DFT results

* GeSc2Se2Te2 in Imm2, no. 44, uniaxial [001] strain of -3.6%, laterally clamped: GGA-PBE calculated smallest direct gap 0.338 eV
* TiRuO4 in P2_1/c, no. 14, biaxial ε∥ = +3%, (010) plane: DFT-LDA electronic DOS in a window of about ±0.4 eV centered on the Fermi energy 0.680 states/eV per atom, largest single-site spin moment (m_max) 0.000 μB
* ordered InP0.6Sb0.4 in I-4m2, no. 119: GGA-PBEsol formation energy -0.11 eV per atom
* Bi2AsSb3Se4Te5, free-standing 2D crystal, uniaxial ε = +2.4% along the shortest lattice translation: r2SCAN+D4 (remark: doubtful) IP 5.16 eV
* Sb4Al2N3As3 in P3m1, no. 156, same cell size and shape as In4Al2N3As3: GGA-PBEsol electronic DOS in a window of about ±0.4 eV centered on the Fermi energy 0.364 states/eV per atom
* Ba3AlPO7 in P6_3mc, no. 186: GGA-PBEsol calculated band gap Eg 3.37 eV
* Li2CdSiO4 in C2/m, no. 12: HSE06@PBE calculated smallest direct gap 4.377 eV
* CdInAlSe4, sheet, on the lattice of CdInAlS4: GGA-PBE calculated band gap Eg 0.48 eV